{"compound": "SiO2 in non-crystalline form", "system": "one Ne atom, bottleneck of one cell, ring = 9 Si + 9 O, d(bottleneck center–nearest atom) = 2.62 Å in the unperturbed host, guest–host d_min = 2.69 Å for Ne···O", "method": "rev-vdW-DF2 on r²SCAN+rVV10 geometries", "remark": "not checked against measurements; a learned potential made the glass", "energy barrier for permeation from the gas phase to the highest saddle point on the most favourable path through the glass [eV]": 0.03, "activation energy for diffusion, from the most stable site to the top of the easiest path through the glass [eV]": 0.11}